DFT results

r2SCAN with a full core hole run on low-density amorphous InGaZnO4 (4.75 g/cm³), O atom (neighbours Ga at 1.85 Å (which has 4 O), Ga at 1.88 Å (4 O), In at 2.20 Å (6 O)), melt-quench model no. 6, without defects, 1 eV smearing, energy calibration from the experimental ZnO peak position (remark: not checked against measurements; a learned potential made the glass) finished: O K-edge σ_abs at peak 1 of 2 = 1.14 Mb, O K-edge absorption cross section at the 2nd of 2 peaks = 0.90 Mb
r2SCAN with half a core hole run on In-Zn-O in the amorphous phase (In:Zn at. ratio 1:5), O atom (neighbours Zn at 1.93 Å (which has 4 O), Zn at 2.04 Å (4 O), Zn at 2.07 Å (4 O), In at 2.18 Å (5 O)), melt-quench model no. 3, without defects, 1 eV smearing, energy calibration from the experimental ZnO peak position (remark: not checked against measurements; a learned potential made the glass) finished: O K-edge σ_abs at peak 1 of 5 = 0.94 Mb, O K-edge absorption cross section at the 2nd of 5 peaks = 0.90 Mb, maximum cross-section of the 3rd of 5 peaks in the O K-edge absorption spectrum = 0.71 Mb, O K-edge NEXAFS peak height (absolute cross section, 4th of 5 peaks) = 0.67 Mb, O K-edge NEXAFS peak height (absolute cross section, 5th of 5 peaks) = 0.48 Mb
LAK with a full core hole on r2SCAN geometries run on amorphous Ga-Zn oxide (Ga:Zn = 1:5), O atom (neighbours Zn at 1.96 Å (which has 4 O), Zn at 2.03 Å (4 O), Zn at 2.05 Å (4 O), Zn at 2.10 Å (4 O)), defect-free, quenched sample 2, 1 eV broadening, energy scale calibrated to ZnO's measured peak (remark: not checked against measurements; a learned potential made the glass) finished: O K-edge σ_abs at peak 1 of 2 = 1.10 Mb, O K-edge absorption cross section at the 2nd of 2 peaks = 0.75 Mb
r2SCAN with a full core hole run on In-Zn-O in the amorphous phase (In:Zn at. ratio 2:1), O atom (neighbours In at 2.02 Å (which has 5 O), In at 2.10 Å (6 O), In at 2.13 Å (6 O)), melt-quench model no. 7, without defects, 1 eV smearing, energy calibration from the experimental ZnO peak position (remark: not checked against measurements; a learned potential made the glass) finished: O K-edge σ_abs at peak 1 of 3 = 0.97 Mb, O K-edge absorption cross section at the 2nd of 3 peaks = 0.88 Mb, maximum cross-section of the 3rd of 3 peaks in the O K-edge absorption spectrum = 0.39 Mb
r2SCAN with half a core hole run on amorphous Ga-Zn oxide (Ga:Zn = 1:2), O atom (neighbours Ga at 1.84 Å (which has 4 O), Zn at 2.05 Å (4 O), Zn at 2.05 Å (4 O), Zn at 2.09 Å (4 O)), defect-free, quenched sample 5, 1 eV broadening, energy scale calibrated to ZnO's measured peak (remark: not checked against measurements; a learned potential made the glass) finished: oxygen K-shell absorption cross-section σ at the spectrum's only peak = 1.44 Mb
r2SCAN with a full core hole run on amorphous In-Zn oxide (In:Zn = 1:1), O atom (neighbours Zn at 1.92 Å (which has 4 O), In at 2.16 Å (6 O), In at 2.26 Å (5 O), In at 2.28 Å (6 O)), defect-free, quenched sample 7, 1 eV broadening, energy scale calibrated to ZnO's measured peak (remark: not checked against measurements; a learned potential made the glass) finished: O K-edge σ_abs at peak 1 of 3 = 1.20 Mb, O K-edge absorption cross section at the 2nd of 3 peaks = 0.66 Mb, maximum cross-section of the 3rd of 3 peaks in the O K-edge absorption spectrum = 0.40 Mb
r2SCAN with a full core hole run on amorphous In-Ga oxide (In:Ga = 1:2), O atom (neighbours Ga at 1.84 Å (which has 4 O), Ga at 1.90 Å (4 O), In at 2.11 Å (5 O); 2.45 Å from the defect) at an O vacancy (charge +2; the missing O was bonded to 2 In and 2 Ga; nearest metals Ga at 2.3 Å, In at 2.4 Å, Ga at 2.4 Å, In at 2.4 Å and Ga at 3.3 Å), 1 eV broadening, energy scale calibrated to ZnO's measured peak (remark: not checked against measurements; a learned potential made the glass) finished: O K-edge σ_abs at peak 1 of 4 = 0.84 Mb, O K-edge absorption cross section at the 2nd of 4 peaks = 0.82 Mb, maximum cross-section of the 3rd of 4 peaks in the O K-edge absorption spectrum = 0.91 Mb, O K-edge NEXAFS peak height (absolute cross section, 4th of 4 peaks) = 0.27 Mb
r2SCAN with a full core hole run on In-Ga-O in the amorphous phase (In:Ga at. ratio 2:1), O atom (neighbours Ga at 2.01 Å (which has 6 O), In at 2.07 Å (6 O), In at 2.11 Å (6 O)), melt-quench model no. 3, without defects, 1 eV smearing, energy calibration from the experimental ZnO peak position (remark: not checked against measurements; a learned potential made the glass) finished: O K-edge σ_abs at peak 1 of 2 = 0.79 Mb, O K-edge absorption cross section at the 2nd of 2 peaks = 0.93 Mb